r2SCANh predicts that SrCa5Ge2O2 in No. 139 (remark: doubtful: the cell and its end members may not have kept one structure) has an E_mix (ref. Ca3GeO and Sr3GeO, both Pm-3m) of 15.83 meV/atom. r²SCAN gives Sr5CaGe2O2 in I4/mmm (remark: doubtful: the cell and its end members may not have kept one structure) an E_mix (ref. Ca3GeO and Sr3GeO, both Pm-3m) of 12.07 meV/atom.